Crystal, Space group, Case, Theory, Remark, Result
orthorhombic GaAlNAs, Pmm2, -, LDA, -, DOS within ~0.2 eV of EF 0.160 states/eV per atom; ⟨vF⟩ 4.426 10⁵ m/s
L12 ScPd3, Pm-3m, -, LDA, -, DOS within ~0.2 eV of EF 0.712 states/eV per atom; ⟨vF⟩ 3.595 10⁵ m/s; shear modulus (VRH average) 77.68 GPa; Young's modulus (Voigt–Reuss–Hill average) 205.0 GPa; C11 255.1 GPa; C12 156.1 GPa
monoclinic iridium platinum palladium silicide (IrPtPd2Si4), Pm, -, PBE, -, DOS within ~0.2 eV of EF 0.236 states/eV per atom
hexagonal titanium molybdenum sulfide (TiMoS4), P-6m2, -1% [1-100] uniaxial strain, optB88-vdW, doubtful, DOS within ~0.2 eV of EF 0.171 states/eV per atom
hexagonal ordered Hf0.5Zr0.5N, P-6m2, -2.25% [1-100] uniaxial strain, PBEsol, -, DOS within ~0.2 eV of EF 0.264 states/eV per atom; strain energy per atom 8.749 meV atom⁻¹; σ_uniaxial (tensile > 0) -10.75 GPa
orthorhombic Co-Ni-Cu compound Co2NiCu, Imm2, +3.6% [100]/[010] shear strain, r²SCAN, -, DOS within ~0.2 eV of EF 0.836 states/eV per atom; ⟨vF⟩ 3.270 10⁵ m/s; spin polarisation near the Fermi level -67.47 %; highest spin moment of any atom 1.893 μ_B
rhombohedral CdRuPSb, R3m, at the lattice parameters of CdRuPAs, LDA, -, DOS within ~0.2 eV of EF 0.616 states/eV per atom; ⟨vF⟩ 5.194 10⁵ m/s
orthorhombic W-Mo compound WMo2, Fmmm, -2% [001] uniaxial strain, PBEsol, -, DOS within ~0.2 eV of EF 0.543 states/eV per atom; ⟨vF⟩ 7.731 10⁵ m/s; strain energy per atom 6.593 meV atom⁻¹; σ_uniaxial (tensile > 0) -6.795 GPa
monoclinic WPtS2Se2, C2/m, at 2 GPa, LDA, -, DOS within ~0.2 eV of EF 0.456 states/eV per atom
vanadium molybdenum rhenium sulfide (V2MoReS8), -, "freestanding sheet, +4.5% in-plane uniaxial strain perpendicular to the shortest lattice vector", r²SCAN, -, DOS within ~0.2 eV of EF 0.313 states/eV per atom
Cu2STe, P3m1, -, WC, -, DOS within ~0.2 eV of EF 0.735 states/eV per atom
rhombohedral titanium chromium carbide (TiCr4C5), R-3m, -, PBEsol, -, DOS within ~0.2 eV of EF 0.767 states/eV per atom; spin polarisation near the Fermi level 42.02 %; highest spin moment of any atom 1.216 μ_B